With HSE06, we obtain for K₂PbZnO₄ (No. 13) a computed Eg (direct) of 2.79 eV.
Calculations on Sc₁₂V₈C₁₉ (No. 166) with r²SCAN yield a bulk modulus of 190 GPa.